First-principles data

* NbO2 (niobium dioxide) (space group P63/mmc), sheet, number of layers: 3: PBE+D3(BJ) WF 7.05 eV
* Ni1 Pd1 V1(110) surface (space group Imm2), d_slab = 4.3 Å: PBE WF 4.69 eV
* HfZr2N3 (space group I4/mmm), (001) surface, 13.7 Å film: PBE WF 2.19 eV
* B1 lutetium monoselenide(110) surface, d_slab = 3.9 Å: PBEsol WF 3.20 eV
* GaSe (gallium selenide), neutral v_Ga center in a sheet, -0.8% in-plane biaxial strain, 36-atom supercell: LDA WF 5.76 eV
* bcc molybdenum(110) surface, d_slab = 15.5 Å: LDA WF 4.83 eV [experiment: work function 4.83 eV (single crystal, (110) face, field emission Fowler-Nordheim slope)]
* Ce2NiSi3 (space group P-6m2), (11-20) surface, 4.0 Å film: PBEsol WF 4.01 eV
* C1 N2 Ti3(001) surface (space group Immm), d_slab = 9.1 Å: WC WF 2.77 eV
* ordered W0.5Mo0.5Si2(010) surface (space group Cmmm), d_slab = 7.9 Å: PBEsol WF 4.55 eV
* WMoN2 (space group Imm2), (100) surface, 4.3 Å film: PBEsol WF 4.33 eV
* WGeSi (space group I4mm), (110) surface, 11.6 Å film: revPBE WF 4.40 eV
* Pd1 Pt3(111) surface (space group Pm-3m), d_slab = 11.4 Å: PBEsol WF 5.72 eV
* Fe3 Ni1(010) surface (space group Cmmm), d_slab = 7.8 Å: PBEsol WF 4.92 eV
* rocksalt zirconium nitride(001) surface, d_slab = 11.5 Å: PBE WF 2.36 eV [experiment: ZrN (Fm-3m): work function 3.9 eV]
* L10 PdAu (space group P4/mmm), (110) surface, 10.0 Å film: r2SCAN WF 5.33 eV
* ordered WGe0.5Si1.5(010) surface (space group Amm2), d_slab = 6.9 Å: PBEsol WF 4.43 eV